Compound, Symmetry, Method, Result
tetragonal ZnCuAgI4, "I-4, #82", r2SCAN, D_calc 5.22 g/cm^3; formation energy ΔE_cp relative to the most competing phases 8 meV per atom; E_coh 2.33 eV per atom
NaLuTe2, R-3m, r2SCAN, mean atomic volume 30.6 A^3/atom
monoclinic TiGeO4, "P21/c, #14", r2SCAN, D_calc 5.16 g/cm^3; formation energy ΔE_cp relative to the most competing phases 45 meV per atom; E_coh 5.82 eV per atom
hexagonal MoB2P4, "P63/mmc, #194", r2SCAN, enthalpy of formation -0.45 eV per atom